Calculated properties

1. asymmetric 61.9° (1 -5 5)/(-7 -1 1) Σ17 CSL boundary in CoSi2 (CaF2 structure) decorated with O interstitials, site ranked 26 of 77 by stability with a machine-learned interatomic potential (1 = most stable), 0.99 solute atoms/nm²: r2SCAN (remark: not checked against measurements; may depend on the cell's size) segregation energy ΔE_seg from the energetically preferred site in bulk CoSi2 (negative = attractive) -0.09 eV